Calculated properties

When a random alloy of TiV3O7 in P1 is calculated with r2SCAN+U, the mean magnitude of m$_{s}$(Ti) inside atomic spheres is 0.07 Bohr magnetons and the mean magnitude of m$_{s}$(V) inside atomic spheres is 1.29 Bohr magnetons.

We ran r2SCAN with HSE06 band edges on the Ta$_{\mathrm{Mo}}$ defect in MoO$_{3}$ in Pna2$_{1}$ and found that its zero-phonon line energy E$_{ZPL}$ for capture of an electron by the defect with charge 0 is 2.18 eV, its relaxation energy E$_{rel}$ (electron capture, initial charge 0) is 0.89 eV, its average phonon energy for electron capture in charge state 0 is 68 meV, its lower-bound estimate of the Huang–Rhys parameter S for electron trapping in charge state 0 is 13.2, its classical CC-diagram barrier to nonradiative electron trapping by a defect of charge 0 is 0.46 eV and its luminescence peak if a centre of charge 0 captures an electron radiatively is 1.28 eV.

We ran r2SCAN with HSE06 band edges on the Mg$_{\mathrm{In}}$ defect in In$_{6}$WO$_{12}$ in R$\bar{3}$ and found that its N$_{unpaired}$ (q = +2) is 1, its N$_{unpaired}$ (q = +1) is 0.00 and its N$_{unpaired}$ (q = -1) is 0.00.

When the Al$_{\mathrm{Zr}}$–Ge$_{\mathrm{Zr}}$ pair in monoclinic ZrO$_{2}$ in P2$_{1}$/c is calculated with hybrid DFT (HSE06), the pair binding energy for Al$_{\mathrm{Zr}}^{×}$ + Ge$_{\mathrm{Zr}}^{×}$ ⇌ (Al$_{\mathrm{Zr}}$–Ge$_{\mathrm{Zr}}$)$^{×}$ (positive = bound) is 0.42 eV, the pair binding energy for Al$_{\mathrm{Zr}}$′ + Ge$_{\mathrm{Zr}}^{×}$ ⇌ (Al$_{\mathrm{Zr}}$–Ge$_{\mathrm{Zr}}$)′ (positive = bound) is 0.29 eV and the pair binding energy for Al$_{\mathrm{Zr}}$′ + Ge$_{\mathrm{Zr}}$′′ ⇌ (Al$_{\mathrm{Zr}}$–Ge$_{\mathrm{Zr}}$)′′′ (positive = bound) is 0.05 eV.

We ran r2SCAN+rVV10 with HSE06 band edges on Si on Al's site in Cu2InAlTe4 in I-4 and found that its E$_{ZPL}$ (hole capture, initial charge 0) is 1.15 eV, its d$_{FC}$ (hole capture, initial charge state 0) is 0.20 eV, its average phonon energy for hole capture in charge state 0 is 15 meV, its lower-bound estimate of the Huang–Rhys parameter S for hole trapping in charge state 0 is 13.1, its classical barrier ΔE$_{b}$ for non-radiative hole capture in the 0 charge state is 1.11 eV and its peak emission energy E$_{em}$ for hole capture at charge 0 (if radiative) is 0.95 eV.

When the (0001) surface plane of HfFeGe in P$\bar{6}$2m (top layer Fe$_{3}$Ge$_{2}$, then Hf$_{3}$Ge) is calculated with DFT (r2SCAN), the WF is 4.4 eV.

We ran DFT (r2SCAN) on the (110) surface plane of Co$_{3}$ZnGa$_{2}$ in P4/mmm (top layer Co$_{3}$ZnGa$_{2}$, then Co$_{3}$ZnGa$_{2}$) and found that its tensile surface stress τ averaged over in-plane directions is 2.0 N/m.

When the Sn$_{\mathrm{Ga}}$–Sn$_{\mathrm{Ga}}$ pair in wurtzite GaN is calculated with hybrid DFT (HSE06), the magnetic moment (q = +2) is 0 Bohr magnetons and the magnetic moment (q = +1) is 1 Bohr magnetons.

We ran DFT (r2SCAN) on HgBeSe2 in I-42d and found that its closest Be–Se contact distance is 2.25 angstrom and its closest Hg–Se contact distance is 2.67 angstrom.

When a neutral Nb vacancy in Nb2CAs MAX phase in P63/mmc (Nb-rich) is calculated with DFT (r2SCAN), the formation energy is 3.1 eV.

We ran hybrid DFT (HSE06) on the Li$_{\mathrm{Ca}}$ defect in Ca$_{3}$Al$_{2}$P$_{4}$ in C2/c (8f site at (0.12, 0.37, 0.97)) and found that its trap level E$_{t}$ − E$_{v}$ (1-/0) is 0.02 eV and its trap depth E$_{c}$ − E$_{t}$ (1-/0) is 1.91 eV.

We ran r2SCAN+rVV10 with HSE06 band edges on the Sn$_{\mathrm{Sb}}$ defect in Na$_{2}$AuSb in Cmcm and found that its N$_{unpaired}$ (q = 0) is 1 and its N$_{unpaired}$ (q = -1) is 0.00.

When N on Te's site in CuAlTeSe in Cc is calculated with hybrid DFT (HSE06), the trap level E$_{t}$ − E$_{v}$ (1-/0) is 0.07 eV and the trap depth E$_{c}$ − E$_{t}$ (1-/0) is 2.09 eV.

We ran r2SCAN+U on the (010) surface plane of wolframite-type NiMoO$_{4}$ in P2/c (top layer 2 O, then Ni, from the bulk band edges) and found that its E$_{vac}$ − E$_{VBM}$ is 6.8 eV.

We ran r2SCAN+rVV10 with HSE06 band edges on the Li$_{\mathrm{Zn}}$ defect in ZnTe in P6$_{3}$mc (2b position, (x, y, z) = (1/3, 2/3, 0.38), growth chemical potentials giving the defect its lowest E$_{form}$) and found that its formation energy (E$_{F}$ = E$_{g}$/2) is -0.21 eV.

We ran r2SCAN+U on the (001) surface plane of α-VO(TeO$_{3}$) in P2$_{1}$/c (top layer O, then OTe) and found that its empty surface state depth below E$_{C}$ is 0.12 eV and its tensile surface stress τ averaged over in-plane directions is 1.3 N/m.

When the (100) surface plane of GdP$_{5}$ in P2$_{1}$/m (top layer a half layer of Gd, then 3 P, 2 P, 2 P, 3 P, 2 Gd and 3 P, from the bulk band edges) is calculated with hybrid DFT (HSE06), the E$_{vac}$ − E$_{VBM}$ is 4.5 eV.

When the Va$_{\mathrm{V}}^{×}$ defect in GaVO$_{4}$ in C2/m (V-rich) is calculated with DFT (r2SCAN), the unrelaxed defect formation energy is 16.99 eV and the change in net magnetic moment is 1 Bohr magnetons.

When C$_{18}$H$_{18}$Br$_{2}$N$_{2}$ in P2$_{1}$/c is calculated with r2SCAN+rVV10, the closest C–H contact distance is 1.08 angstrom, the closest C–N contact distance is 1.27 angstrom, the shortest C–C distance is 1.38 angstrom and the closest C–Br contact distance is 1.90 angstrom.

We ran hybrid DFT (HSE06) on the (012) surface of C9H10AgNO2 in P21 (ending in H (out of CNH3) over CH2 (out of Ag2C3H2), half a plane of C, 2 C, CH3 (out of CH4), CH, 2 H (out of CH2), O, 2 H, CNH2 (out of CNH3) and CH, from the bulk band edges) and found that its E$_{vac}$ − E$_{VBM}$ is 6.1 eV.

We ran DFT (r2SCAN) on the (011) surface plane of ScFe$_{6}$Ga$_{6}$ in Immm (top layer a half layer of Fe, then Ga) and found that its γ$_{surf}$ is 1.9 J m-2.

We ran DFT (r2SCAN) on the (10-1) surface of Lu2SiO5 in P21/c (ending in O over O, O and Lu) and found that its γ$_{surf}$ is 1.0 J m-2.

When the (100) surface plane of monoclinic CoAs$_{2}$ (top layer As, then Co, from the bulk band edges) is calculated with hybrid DFT (HSE06), the E$_{vac}$ − E$_{VBM}$ is 5.0 eV.

We ran hybrid DFT (HSE06) on the (001) surface plane of Ba$_{2}$ZnO$_{3}$ in C2/c (top layer O, then Ba, from the bulk band edges) and found that its E$_{vac}$ − E$_{VBM}$ is 5.1 eV.